First-principles data

Task: estimate the vdW-DF result for LaCoInGaBi in Pmmm, #47 (1/1 superlattice).
Answer: K0 52 GPa

Q: What does r2SCAN meta-GGA give for Pd₂Si in Fm3̄m, #225?
A: The K0 is 176 GPa.

Q: What does PET-OMat-S (machine-learned potential) give for Ta₆FeRu in Amm2, #38 (1/1 superlattice)?
A: The K0 is 205 GPa.

Q: What does PET-OMAD-S (machine-learned potential) give for Ti₂Ta₂C₃ in C2/m, #12?
A: The K0 is 221 GPa.

Q: What does DFT (PBEsol) give for CaNiPdGeSi in Pma2, #28 (2/2 superlattice)?
A: The K0 is 112 GPa.

Task: estimate the DFT (PBEsol) result for Li₂MnBr₂Cl₂ in Cmmm, #65 (1/1 superlattice).
Answer: K0 24 GPa

Q: What does HSE06 hybrid DFT give for SrGeN in P4/nmm, #129?
A: The K0 is 70 GPa.

Task: estimate the PET-MAD-S 1.6 (machine-learned potential) result for Sc₂ZnSe in Cmcm, #63.
Answer: K0 74 GPa

Task: estimate the HSE06 hybrid DFT result for AgAuIn₄ in P6̄m2, #187 (1/1 superlattice).
Answer: K0 52 GPa

Q: What does EAM (force field) give for WPtAl in P4/nmm, #129?
A: The K0 is 135 GPa.

Q: What does DFT (PBEsol) give for InBiTeSe in R3̄m, #166 (2/2 superlattice)?
A: The K0 is 41 GPa.

Task: estimate the EAM (force field) result for Fe₂CoPdNi₄ in Pmma, #51 (2/2 superlattice).
Answer: K0 151 GPa

Q: What does PET-OMAD-S+D3(BJ) (machine-learned potential) give for CaZnBiH in P3m1?
A: The K0 is 50 GPa.

Q: What does PET-OMat-S (machine-learned potential) give for Co₄Mn₂GaSi in P4/nmm, #129 (2/2 superlattice)?
A: The K0 is 200 GPa.

Q: What does DFT (PBEsol) give for Cd₂SeS in P3m1, #156 (1/1 superlattice)?
A: The K0 is 56 GPa.

Q: What does SevenNet-l3i5 (machine-learned potential) give for FeRuAl2 in P4/mmm?
A: The K0 is 168 GPa.